SiH3(NEt2) adsorbed on amorphous SiO2 with 4.1 OH per nm², coverage 0.69 per nm², intact
functional: r2SCAN+rVV10
remark: one small patch, and a learned potential made the glass; the surface is metastable, as it has a lower form
shortest hydrogen bond (O-H···N, from the surface's H to the acceptor): 1.67 Å
largest change in Si-N bond length on adsorption: 0.038 Å
largest change in C-N bond length on adsorption: 0.024 Å